Computed values

## KGaGeS4 (I-4)
r²SCAN results
static permittivity: 7

## Li5PO (P4/mmm)
PBEsol results
remark: doubtful: two programs disagree under PBEsol
static permittivity: 27

## MgZn4Se3Te2 (Cm), -2% biaxial strain in the (001) plane
r²SCAN results
static permittivity: 9

## KRb2TlCl6 (R-3)
SG4 results
static permittivity: 7

## beta′-MoO3, (001) biaxial strain, ε∥ = +2%, ε⊥ = 0
PBEsol results
remark: doubtful
static permittivity: 237
measured: unstrained MoO3 (phase not stated): static permittivity 12 (77 K, at 10 kHz)

## KNaC2N2 (Pmc21)
r²SCAN results
static permittivity: 3

## Ba2CN2Br2 (C2/m), -1.5% biaxial strain parallel to (001)
r2SCAN+D4 results
static permittivity: 7

## AgCd2InS4 (I-42m)
r2SCAN+D3(BJ)-ATM results
remark: doubtful
static permittivity: 9

## MgSbO3 (R-3), fixed MgBiO3 cell
PBEsol results
remark: doubtful: two programs disagree under PBEsol
static permittivity: 71

## CdN6 (C2), +1.2% uniaxial strain along [100]
PBEsol results
static permittivity: 8

## HgMoO4 (C2/c), +2.4% biaxial strain parallel to (100)
r²SCAN results
static permittivity: 11

## Hf2PbSiO8 (Cmm2)
PBEsol results
remark: doubtful: two programs disagree under PBEsol
static permittivity: 38